Computed values

Crystal, Symmetry, Functional, Result
CdBiSb, C2, r2SCAN+rVV10, "electrons per atom (filled shells, Cd 4d) 10; band centre from the Fermi level (filled shells, Cd 4d) -9.24 eV; electrons per atom (filled shells, Bi 6s) 1.9; band centre from the Fermi level (filled shells, Bi 6s) -10.96 eV; electrons per atom (filled shells, Bi 6p) 3.4; band centre from the Fermi level (filled shells, Bi 6p) -2.63 eV"
Li2CdNiF6, R3, r2SCAN+U, mean Bader charge (Li) 0.92 e; mean Bader charge (Cd) 1.50 e; mean Bader charge (Ni) 1.49 e; mean Bader charge (F) -0.81 e
Tl2CdTiO4, Pmn21, r2SCAN+rVV10, computed band gap 2.0 eV
AgScSnSeS2, Cmcm, DFT-r2SCAN, bulk modulus 43 GPa
La2NICl2, C2/m, r2SCAN+rVV10, field gradient Vzz (N) 1.65 ×10²¹ V/m²; field gradient's asymmetry (N) 0.19; quadrupole coupling size (N) 0.814 MHz; highest NQR line (N) 0.650 MHz; field gradient Vzz (I) 4.96 ×10²¹ V/m²; field gradient's asymmetry (I) 0.17
CsCeSiSe4, P212121, r2SCAN+rVV10, site moments (Ce) 1.01 μB
CsRb2Np3S8, R3m, r2SCAN+rVV10, mean electron effective mass 6.00 m_e
LaPaSe4, P4/mmm, r2SCAN+rVV10 shifted to the HSE06 gap, refractive index at long wavelengths 3.12; electronic permittivity 9.72; refractive index at 589 nm 3.93; birefringence at long wavelengths 0.114; birefringence at 589 nm 0.068; onset of direct absorption at 1 per μm 1.36 eV